[PBE] GaInCuNaO4 (P3m1, trigonal): energy of formation = -1.3 eV/atom
[PBE] Fe2Co3Ag3 (Pmmm): energy of formation = 0.4 eV/atom
[rSCAN] BAlAsSb (R3m) (remark: doubtful: it includes the strain energy of another functional's geometry): energy of formation = -0.1 eV/atom
[PBE] gallium nickel oxide GaNiO3 (R-3, rhombohedral) (remark: not the ground state; doubtful: it includes the strain energy of another functional's geometry): energy of formation = -1.1 eV/atom
[SevenNet-l3i5 (machine-learned potential)] PbZrSrBaO6 (F-43m, cubic): energy of formation = -2.4 eV/atom
[PBE] SbGaP2 (P3m1, trigonal) (remark: doubtful: it includes the strain energy of another functional's geometry): energy of formation = 0.0 eV/atom
[RPBE] gallium antimonide GaSb (Pm-3m, cubic): energy of formation = 0.2 eV/atom; vs experiment: GaSb (F-43m): formation enthalpy -41.8 kJ/mol (298 K)
[PBE+D3(BJ)] tantalum molybdenum sulfide TaMoS4 (P-6m2, hexagonal): energy of formation = -1.1 eV/atom